Simulation summary

According to SG4, Pb4CaTe4Se [I4/m] (remark: doubtful: it includes the strain energy of another functional's geometry) has an energy of formation of -0.6 eV/atom.
According to HSE06 hybrid DFT, Fe2Mn2ScLuC4 [C2] has a volume of 10 Å³/atom.